Computed values

According to optB88-vdW//rev-vdW-DF2, the reaction Ru(C6H6)(chd)* → Ru(C6H6)* + chd* on Ru(0001) precovered with 7.5 NH per nm² (1.59 nm² cell, chd: 1,3-cyclohexadiene) (remark: the same calculation in rev-vdW-DF2 missed its lab check on clean surfaces' barriers; DFT didn't follow the whole path) has an intrinsic activation energy of the surface step, from the adsorbed reactant of 2.12 eV and an apparent activation barrier, referenced to the gas-phase reactant of 1.08 eV.